Computed values

## AgInPt6 (space group #123), +1% biaxial strain in the (110) plane
r²SCAN results
strain normal to the (110) plane: -1.088 %

## O6SnTiZn2 (space group #146), on the lattice of Cd2TiSnO6
GGA-PBEsol results
mean electron mass: 0.33 electron masses

## GeO8Si2Sn (space group #44)
AM05 results
mean electron mass: 0.31 electron masses

## ClLiNNb (space group #187), at 3 GPa
GGA-PBE results
theoretical band gap: 0.00 eV

## AgV3Zn8 (space group #123)
LDA results
theoretical band gap: 0.00 eV

## AuCu3Sn4 (space group #12)
PET-MAD-S 1.6 (machine-learned potential) results
shear modulus (Hill average): 28.29 GPa
Young's modulus (Hill average): 76.30 GPa
Poisson's ratio (Hill average): 0.348
longitudinal speed of sound in a polycrystal: 3.664 km/s
transverse speed of sound in a polycrystal: 1.767 km/s
elastic Debye temperature: 218.8 K

## HfN3NbTa (space group #107), on the lattice of HfTaNbC3
GGA-PBEsol results
density of states within about 0.2 eV of the Fermi level: 0.369 states/eV per atom
Drude plasma energy (mean over directions): 8.016 eV
Drude plasma energy (in the basal plane): 9.319 eV
Drude plasma energy (along c): 4.367 eV
resistivity times mean free path, ρλ (mean over directions): 6.744 10⁻¹⁶ Ω m²
resistivity times mean free path, ρλ (in the basal plane): 5.168 10⁻¹⁶ Ω m²

## CSi5Sn2 (space group #35)
r²SCAN results
density: 3.971 g/cm³
mean distance to the nearest neighbour: 2.214 Å
lattice constant a: 7.617 Å
lattice constant b: 7.763 Å
lattice constant c: 5.513 Å
mean distance from the C site to its 4 nearest neighbours: 2.151 Å

## F2O2SmY (space group #160)
GGA-PBEsol results
net moment: 0.83 μB per atom

## AlBN2 (space group #156)
PBE0 results
theoretical smallest direct gap: 7.196 eV

## CSi3 (space group #156)
vdW-DF-C09 results
density of states within about 0.2 eV of the Fermi level: 0.239 states/eV per atom
mean Fermi velocity: 5.329 10⁵ m/s

## B12PbSn (space group #123)
GGA-PBEsol results
remark: doubtful
mean electron mass: 0.26 electron masses